When Mg3Sc3Rh2 (#189) is calculated with PET-OMat-S (machine-learned potential), the volume is 19.9 A^3/atom.